Computed values

- monoclinic ZrO2 (P21/c), Al on Zr's site next to Sr on Zr's site: PBE0 (remark: the host may rearrange around Al_Zr–Sr_Zr(0); the host may rearrange around Sr_Zr(0)) binding energy of the complex (energy cost of separating the pair) for (Al_Zr–Sr_Zr)[0] formed from Al_Zr[0] + Sr_Zr[0] 1.36 eV
- beta-Li3PO4 (Pmn21), O vacancy, site 2a at 0 0.82 0.83: r2SCAN with HSE06 band edges (remark: further charges may be stable) ZPL of the conduction-band-to-defect transition (initial charge state +1) 5.30 eV, Franck-Condon shift d_FC for capture of an electron by a center of charge +1 1.77 eV, mean phonon energy ħω for electron capture at q = +1 81 meV, lower bound to the Huang-Rhys S factor for electron capture at a centre in charge state +1 21.9, classical activation energy for non-radiative electron capture by a centre of charge +1 1.76 eV, luminescence peak if a centre of charge +1 captures an electron radiatively 3.53 eV
- Bi₂Te₂.₂₆₇Se₀.₇₃₃ (R-3m), substitutionally disordered alloy: r2SCAN+rVV10 volume 33.6 Å3/atom
- Zn₅TeSe₄ (I-4m2), Pr_Zn center, site 4e at 0 0 0.4, in the growth that favours it most: r2SCAN with HSE06 band edges E_form at the VBM (q = +1) 0.41 eV, E_form at the VBM (q = 0) 2.46 eV, E_form at the VBM (q = -1) 5.11 eV
- V3GeN (Cmcm), (010) surface, ending in Ge over 2 V: DFT (r2SCAN) change in distance of the outermost Ge atoms from the slab midplane on relaxation -0.02 Å
- BaNb₂O₆ (Pbam), Ba hopping between interstitial positions, ion charge: 2, path: the easiest: r2SCAN on a learned potential's paths migration energy 2.59 eV
- La₂YRhO₆ (P2₁/c), Rh_Y center: r2SCAN with HSE06 band edges (remark: further charges may be stable) full width at half maximum of the emission band at 300 K for hole capture at charge -1 0.48 eV
- HoCuSi (10-10) surface (P6₃/mmc), terminated by 2 Ho over CuSi and, on the other side, terminated by CuSi over CuSi: DFT (r2SCAN) mean specific surface energy 2.01 J m-2, mean tensile surface stress averaged over in-plane directions 1.1 N/m
- AlN, Be_Al center: r2SCAN with HSE06 band edges (remark: further charges may be stable) ZPL of the conduction-band-to-defect transition (initial charge state 0) 4.32 eV, Franck-Condon shift d_FC for capture of an electron by a center of charge 0 1.13 eV, mean phonon energy ħω for electron capture at q = 0 64 meV, lower bound to the Huang-Rhys S factor for electron capture at a centre in charge state 0 17.6, classical activation energy for non-radiative electron capture by a centre of charge 0 2.24 eV, luminescence peak if a centre of charge 0 captures an electron radiatively 3.18 eV
- BaAu₂GeTe₄ (001) surface (I222), terminated by AuTe₂ over BaGe: r2SCAN+rVV10 change in distance of the outermost Au atoms from the slab midplane on relaxation 0.02 Å, change in distance of the outermost Te atoms from the slab midplane on relaxation 0.09 Å
- NaSmTe₂ (R-3m), V_Te[0] center, Te-rich: r2SCAN+rVV10 formation enthalpy 4.12 eV
- Ba₂GeP₂ (001) surface (P2₁/c), terminated by Ge over Ba: r2SCAN+rVV10 isotropic surface stress f (tensile positive) 0.4 N/m